DFT results

Compound	Space group	Case	Functional	Remark	Result
the reaction Ni(tmeda)Cl* + Al(C2H5)3Cl* → Ni(tmeda)(C2H5)Cl* + Al(C2H5)2Cl* on Al-terminated NiAl(100)	-	tmeda: tetramethylethylenediamine	harmonic transition-state theory on RPBE//rev-vdW-DF2	a bond is so stretched that an adsorbate may be little more than its pieces; a pose with a barely broken bond is lower; close to its periodic image, so may depend on the cell's size; a much lower path may exist; only an estimate, as no saddle converged; further bonds break past the saddle	common logarithm of the rate constant of the back reaction in s⁻¹ per site, at 300 °C and unit coverages -3.8
GaN with SiO2 films on its polar faces	-	Ga atom (bonded to 3 N at 1.97 to 2.00 Å and 1 Ga at 2.66 Å; 1.8 Å from the defect's centre; 3.6 Å into the GaN from the interface at the Ga face (0001) of GaN) at an N vacancy (charge -1; 3.9 Å into the GaN from the interface at the Ga face (0001) of GaN) in a stack	r²SCAN ΔSCF on HSE06 geometries	atoms' shifts narrowly missed their lab check; one small model of the interface	Ga 2p binding energy shift referenced to the average in the interior of defect-free GaN -0.84 eV
4H-SiC	P6_3mc	substitutional Cl on the C site paired with substitutional vanadium on the Si site, minimum-energy configuration at every charge state	r2SCAN meta-GGA	the spin is unsure; not checked against measurements	lowest eigenvalue of the elastic dipole tensor in charge state +1, with the Fermi level at the VBM (positive for lattice expansion) 9.5 eV; middle of the three eigenvalues of the elastic dipole P, charge state q = +1, Fermi level pinned at the VBM, P > 0 for expansion 26.6 eV; P_max(q = +1, E_F = E_VBM), largest eigenvalue of the elastic dipole tensor (positive = expansion) 28.3 eV
W–O bond scission in WO2(OH)-OWO2OH, a molecular model of WO3, via acidic hydrolysis with H3O⁺ in water	-	1 further explicit water, etchant at 1 mol/L, hydrolysis	ωB97M-V/C-PCM//B3LYP-D4	this method missed its lab check; includes the metal's uptake of water; the metal may hold too few waters; with so few waters the separated reactants lie too high, so the etchant seems too reactive; forms with a further bridge, which can be much lower, were left out	ΔG_RC relative to isolated reactants (T = 25 °C) -15.5 kJ mol⁻¹; G_rel of the product complex (25 °C, reference: infinitely separated reactants) 55.4 kJ mol⁻¹